[LAK on r2SCAN geometries] O-doped SiGe (F-43m, 3.7×10²⁰ cm⁻³, 1.56% of Ge sites substituted), ordered alloy, periodic array of neutral dopants, at the undoped r2SCAN lattice, site symmetry mm2, no spin-orbit coupling (remark: not checked against measurements): theoretical mean in-gap impurity-band position ⟨E_IB⟩ − E_VBM = 0.63 eV, theoretical E_bottom(in-gap impurity band) − E_V = 0.45 eV, theoretical upper limit of the impurity-induced band of gap states above the valence band maximum (VBM) = 0.84 eV, filling fraction of the dopant-induced band in the gap = 0.0 %, in-gap IB weight on O = 2 %, contribution of the atoms neighboring O to the in-gap impurity band = 43 %
[r²SCAN] MgZnO2 in space group Pmc2₁ doped to 1.3×10²¹ cm⁻³ with Ta on the Zn sublattice (6.25% of sites), ordered alloy, periodic array of neutral dopants, at the undoped r2SCAN lattice, site symmetry m, no spin-orbit coupling (remark: not checked against measurements; another form is close in energy, and other methods may prefer it; its carriers are neither clearly free nor bound): theoretical mean in-gap impurity-band position ⟨E_IB⟩ − E_VBM = 2.47 eV, theoretical E_bottom(in-gap impurity band) − E_V = 2.10 eV, theoretical upper limit of the impurity-induced band of gap states above the valence band maximum (VBM) = 2.54 eV, filling fraction of the dopant-induced band in the gap = 100 %, in-gap IB weight on Ta = 4 %, contribution of the atoms neighboring Ta to the in-gap impurity band = 2 %